Simulation summary

As measured, La2O3 (P-3m1) has a band gap of 5.7 eV. We ran GW (G0W0@PBE) on lanthanum(III) oxide (#191) (starting from the P321 structure) and found that its theoretical energy gap is 2.60 eV.
We ran rigid-ion Morse (force field) on Ti2MgSrO6 (#225) (remark: without LO-TO splitting) and found that its highest optical phonon frequency at Γ is 916 1/cm.
When Mo3WNb2 (#35) is calculated with r²SCAN, the DOS near E_F (about ±0.2 eV) is 0.507 states/eV per atom.
When MnFe (P4/mmm) (+0.8% uniaxial strain along [001]) is calculated with r²SCAN (remark: doubtful), the cell volume per atom is 10.2 Å³/atom.
When AgPd (#6) is calculated with MACE-MPA-0 (machine-learned potential), the cell volume per atom is 16.6 Å³/atom.
When hafnium titanate (#125) (biaxially strained by -1.6% in the (001) plane) is calculated with revPBE, the theoretical min. direct gap is 3.087 eV.
We ran CHGNet 0.3.0 (machine-learned potential) on Al2GaSb2As (#44) (biaxially strained by +1% in the (001) plane) and found that its cell volume per atom is 27.7 Å³/atom.
When a sheet of Ga4N3Cl3 (-2% uniaxial strain along a shortest lattice vector) is calculated with PET-OMat-S+D3(BJ) (machine-learned potential), the energy relative to the unstrained structure is 4.254 meV per atom and the σ_2D (uniaxial, tensile positive) is -2.586 N/m.
When AlGaInSb3 (#8) is calculated with PET-OMat-S+D3(BJ) (machine-learned potential), the formation energy is -0.04 eV per atom.
We ran r²SCAN on Zn2Cd3Mg3O8 (#25) and found that its harmonic mean of the directional hole effective masses is 2.139 m0.
When NiClI (#160) is calculated with PET-OMat-S+D3(BJ) (machine-learned potential), the modulus of rigidity (Hill average) is 22.95 GPa, the modulus of elasticity (Hill average) is 59.04 GPa, the stiffness matrix element C11 is 101.7 GPa, the stiffness matrix element C12 is 34.33 GPa, the stiffness matrix element C13 is 15.97 GPa and the stiffness matrix element C33 is 83.52 GPa.
As measured, Mg3As2 (cubic, Ia-3) has a band gap of 2.6 eV. When β-trimagnesium diarsenide is calculated with PBE+D3(BJ), the theoretical energy gap is 0.92 eV.